{"formula": "amorphous In-Ga oxide (In:Ga = 3:1)", "case": "In atom (bonded to 6 O; 3.51 Å from the defect) at an O vacancy holding two H (charge 0; as two H on metals; the missing O was bonded to 2 In and 2 Ga; nearest metals Ga at 1.8 Å, In at 2.3 Å, Ga at 2.5 Å, In at 2.6 Å and Ga at 3.5 Å)", "xc": "DFT (r2SCAN)", "remark": "such values missed their lab check, which had only other elements; a learned potential made the glass", "indium-115 quadrupolar coupling C_Q [MHz]": -82, "electric field gradient asymmetry parameter": 0.89}